First-principles data

Q: What does transition-state theory on rev-vdW-DF2//r²SCAN+rVV10 give for tetrakis(tert-butoxo)hafnium adsorbed on a full inhibitor layer of (dimethylamino)trimethylsilane (bound by SiMe3(NMe2) + H* → SiC3H9* + C2H7N; 2.5 per nm²), less one molecule per cell, on non-crystalline HfO$_2$ with 6.7 surface OH groups per square nanometer (surface cell area 1.19 nm²) (remark: not checked against measurements; crowded by its periodic images; one patch of a glass that a learned potential made; with estimated vibrations)?
A: The molecular desorption activation energy from the local Arrhenius slope at 250 °C is 0.98 eV, the log10 k$_{des}$ (k$_{des}$ in s⁻¹) for desorption of the intact molecule at 150 °C is 9.1, the log10 k$_{des}$ (k$_{des}$ in s⁻¹) for desorption of the intact molecule at 250 °C is 11.4 and the log10 k$_{des}$ (k$_{des}$ in s⁻¹) for desorption of the intact molecule at 350 °C is 12.9.

Q: What does r2SCAN give for 0.463 at.% Al-substituted Si (Fd-3m, impurity density 2.3×10²⁰ cm⁻³) (neutral dopants on a regular lattice, r2SCAN cell of the dopant-free crystal) (remark: not checked against measurements)?
A: The theoretical lattice-strain contribution to the doping-induced band gap change is 0.002 eV.

Q: What does HSE06 give for Au on Si's site next to interstitial O in diamond cubic Si (Fd-3m) (charge 0, spin 1/2, about Cs symmetry, nucleus: Si with 4 Si at 2.33 to 2.36 Å, 4.72 Å from the atom with the most spin, mean of 2 alike) (remark: the isotropic part lacks core polarization)?
A: The smallest-magnitude principal value of the ²⁹Si hyperfine tensor is -7.50 MHz, the ²⁹Si principal hyperfine coupling constant (intermediate in magnitude) is -7.58 MHz and the silicon-29 hyperfine interaction along the principal axis of strongest coupling is -14.8 MHz.

Task: estimate the HSE06 ΔSCF on r²SCAN+rVV10 geometries result for an O atom (in Cl3HOTa; bonded to H and Ta) of the adsorbed product of the step O-TaCl4* + H2O → O-TaCl3(OH)* + HCl (earlier: TaCl5 binds at O-H and loses Cl as HCl) on non-crystalline InGaZnO$_4$ carrying 6.9 OH per nm² of surface (coverage 0.86 × 10¹⁴ cm⁻²) (remark: not checked against measurements; one small patch, and a learned potential made the glass; the surface is metastable, as it has a lower form; the product may have lower forms).
Answer: ΔBE(O 1s) vs. gas-phase H$_2$O (reference O bonded to 2 H) -2.87 eV

Q: What does LDA give for yttrium-doped wurtzite Al$_{0.75}$Sc$_{0.25}$N (16.7% of cation sites) ((0001) film, -3% epitaxial strain, one Al$_{28}$Sc$_{12}$Y$_8$N$_{48}$ SQS supercell) (remark: not checked against measurements)?
A: The a-axis length is 3.235 Å and the c is 5.179 Å.

Q: What does r²SCAN ΔSCF on r²SCAN+rVV10 geometries give for an Al atom (in CH3Al; bonded to C, and to 3 Si and 3 Co of the surface) of reacted AlHMe2 (split into CH3Al (on Co and Si), H (on Co and Si) and CH3 (on Si)) on Si-terminated bare CoSi$_2$(111) surface (outermost trilayer Si-Co-Si) (coverage 0.91 × 10¹⁴ cm⁻²) (remark: not checked against measurements; other products may be lower)?
A: The core-level Al 2p3/2 binding-energy shift (relative to Al bonded to H and 2 C in gaseous AlHMe2, after adding the adsorbate-free surface's work function) is -1.87 eV, the initial-state part of the Al 2p3/2 shift (relative to Al bonded to H and 2 C in gaseous AlHMe2, after adding the adsorbate-free surface's work function) is 1.51 eV and the final-state (screening) part of the Al 2p3/2 shift (relative to Al bonded to H and 2 C in gaseous AlHMe2, after adding the adsorbate-free surface's work function) is -3.38 eV.

Task: estimate the DD-PBE0 + transition-state theory with r²SCAN prefactors result for amorphous indium gallium zinc oxide (In:Ga:Zn = 2:3:1 in atomic ratio) with interstitial hydrogen (mean of the samples) (remark: a learned potential made the glass; the activation energy is too high, to judge by measurements).
Answer: activation energy of the defect diffusion coefficient, charge +1, 100–400 °C 1.34 eV

Task: estimate the RPBE//rev-vdW-DF2 result for Al(CH3)2Cl adsorbed on Mo(110) (remark: the same calculation in rev-vdW-DF2 missed its lab check on binding energies; some starts fell apart, so it may be short-lived).
Answer: harmonic Gibbs free energy of adsorption at 10 Pa and 200 °C 0.60 eV, harmonic Gibbs free energy of adsorption at 10 Pa and 300 °C 0.88 eV and harmonic Gibbs free energy of adsorption at 10 Pa and 400 °C 1.17 eV